{"formula": "gaseous Se(NEt2)(OH)", "case": "name: (diethylamido)(hydroxo)selenium", "xc": "ωB97M-V//ωB97X-D3(BJ)", "Se(4p) character of the hole left by vertical ionisation [%]": 79, "O(2p) character of the hole left by vertical ionisation [%]": 7, "N(2p) character of the hole left by vertical ionisation [%]": 7, "hole-orbital RMS radius (vertical ionisation) [Å]": 1.6}
{"formula": "gaseous SeMe(OtBu)", "case": "name: (tert-butoxo)(methyl)selenium", "xc": "ωB97M-V//ωB97X-D3(BJ)", "Se(4p) character of the hole left by vertical ionisation [%]": 84, "O(2p) character of the hole left by vertical ionisation [%]": 7, "hole-orbital RMS radius (vertical ionisation) [Å]": 1.6}